Within transition-state theory on rev-vdW-DF2//r²SCAN+rVV10, HfCl4 adsorbed on a full inhibitor layer of aniline (bound by aniline + OH* → C6H6N* + H2O; 4.6 per nm²) on OH-terminated monoclinic HfO2(-111) (2.3 terminal and 2.3 bridging OH nm⁻²) (A = 1.31 nm², P = 10 Pa) (remark: not checked against measurements; with estimated vibrations) is found to have a log10 θ_eq of the intact molecule at 250 °C, neglecting reactions of -10.6.

The reaction [C2H3O2]* + RuCpEt(CO)2 → [C2H3O2]Ru(C5H5)Et(CO)* + CO (RuCpEt(CO)2 = dicarbonyl(cyclopentadienyl)(ethyl)ruthenium) at a full inhibitor layer of acetic acid (bound by AcOH + OH* → C2H3O2* + H2O; 3.4 per nm²), less one molecule per cell, on amorphous SiO2 with 4.1×10¹⁴ OH/cm² (1.45 nm² of surface per supercell) was studied in rev-vdW-DF2//r²SCAN+rVV10 (remark: not checked against measurements; an unconfirmed saddle; one patch of a glass that a learned potential made; the slab has a lower form), where its E_TS relative to the separated reactants equals 1.80 eV and its barrier height measured from the adsorbed state equals 2.41 eV.

The reaction O-H* + Hf(MeCp)2Me2 → O-Hf(MeCp)2Me* + CH4 (Hf(MeCp)2Me2 = dimethylbis(methylcyclopentadienyl)hafnium) on TiN(111) with a full monolayer of O at the next-layer N lattice sites and 1/3 ML H bonded to O (1.62 nm² of surface per supercell) was studied in r²SCAN+rVV10 (remark: this method missed its lab check on barriers; a higher saddle may lie on the way), where its barrier height measured from the adsorbed state equals 0.73 eV and its E_TS relative to the separated reactants equals -0.36 eV.